Simulation summary

TiTa3N6 (P21/m), face: (3 0 -1) / r2SCAN / surface energy of the most stable (30$\bar{1}$) termination: 0.65 J/m² / electron work function ϕ of the (30$\bar{1}$) facet in its energetically favoured termination: 5.07 eV
TbDy$_2$Pd (Pnma, No. 62) / PBEsol / G: 19 GPa / Young modulus: 50 GPa
Bi$_2$GeSe$_4$ (R3m, No. 160) / G₀W₀@r2SCAN, before the exciton / theoretical G0W0 band gap without excitonic effects: 0.44 eV
ZrO$_2$ (Pca2$_1$, No. 29) / DD-r2SCANH with spin-orbit coupling / theoretical band gap E$_g$: 6.15 eV [measured: ZrO2 (phase not stated): band gap 5.8 eV]
Bi7MnV8O32 (P1) / r2SCAN / density ρ: 6.33 g cm⁻³ / energy above the lowest-energy combination of other phases: 31 meV/atom / cohesive energy of the solid: 5.19 eV/atom
ZrW$_2$O$_8$ (P$\bar{3}$m1, No. 164) / r2SCAN+rVV10 / magnetic moment per atom: 0.00 μ_B/atom
DyPtAs (P6$_3$/mmc, No. 194) / r2SCAN / K$_0$: 125 GPa
Sr$_3$Rh$_2$Sb$_2$(100) (Pbcm, No. 57) / r2SCAN+rVV10 / surface energy per unit area: 0.89 J/m²
YTi$_4$N$_5$ (Immm, No. 71) / r2SCAN / magnetic moment per atom: 0.00 μ_B/atom
Mg$_3$P$_2$ (Ia$\bar{3}$, No. 206) / r2SCAN+rVV10 / G: 35 GPa / Young modulus: 89 GPa
LiCuSe$_2$ (Pnnm, No. 58) / r2SCAN+rVV10 / volume: 18.7 Å3/atom
Ga$_3$O$_3$N (R$\bar{3}$m, No. 166) / r2SCAN / density ρ: 6.28 g cm⁻³ / energy above the lowest-energy combination of other phases: 49 meV/atom / cohesive energy of the solid: 4.75 eV/atom
LiAgTiF6 (P-31c) / r2SCAN / density ρ: 3.88 g cm⁻³ / energy above the lowest-energy combination of other phases: 9 meV/atom / cohesive energy of the solid: 4.65 eV/atom
AlB2-type ZrB2 (P6/mmm), (11-22) surface / LDA / electron work function: 4.00 eV [measured: ZrB2 (P6/mmm): work function 3.74 eV (298 K)]
InS (I4/mmm, No. 139) / r2SCAN / density ρ: 5.46 g cm⁻³ / energy above the lowest-energy combination of other phases: 44 meV/atom / cohesive energy of the solid: 3.34 eV/atom [measured: InS (Pnnm): density 5.18 g/cm³]
La2ScGaO6 (P21/c), (100) surface / r2SCAN / surface energy per unit area: 1.31 J/m²